DFT results

r2SCAN+rVV10 predicts that a surface Ir atom (bonded to 9 Ir, and to C of the adsorbate; 1.1 Å below the adsorbate-free surface's top heavy atom) beside intact adsorbed acetylacetone (enol) on Ir(111)-(2×2) with 0.25 ML of O in fcc sites (coverage 0.98 per nm²) (remark: a bond of the surface opens) has a lower end of the Ir–Ir bond-length range of 2.72 Å, a length of the longest iridium–iridium bond of 2.77 Å and an interatomic distance of the Ir-C bond (substrate to adsorbate) of 2.16 Å.